monoclinic FeIr₂ (C2/m), (100)-oriented surface, 18.6 Å thick film | MACE-MPA-0 (machine-learned potential) (remark: not the ground state) | E_surf 2.85 J m-2
tetragonal uranium(IV) oxysulfide (UOS) (P4/nmm), (100)-oriented surface, 5.6 Å thick film | DFT-PBEsol | total magnetic moment per atom 0.66 Bohr magnetons per atom
tetragonal Fe₃Pt₂ (I4/mmm) | DFT-PBEsol (remark: doubtful: it relaxed to a cell whose proportions differ from the given one's by over 8%) | calculated band-gap energy 0.00 eV
WSTe, niobium substituting for tungsten (6-fold site) in a sheet, site fraction 1/12 | DFT-r2SCAN | a-axis lattice constant 3.382 Å | b-axis lattice constant 5.828 Å | thickness t measured between outermost atomic centres 3.714 Å | mean distance between the dopant and its 6 nearest neighbours 2.585 Å | ΔA_atom/A_atom 0.896 %